wurtzite ZnO, (11-20) in-plane biaxial strain of +3%, no out-of-plane cell relaxation; DFT (PBE); strain energy Es: 18.29 meV per atom; average in-plane normal stress (+ tensile, − compressive): 7.652 GPa
Al3 As2 Sb1 in Imm2, +1% uniaxial deformation along [010]; r2SCAN meta-GGA; computed direct band gap: 1.369 eV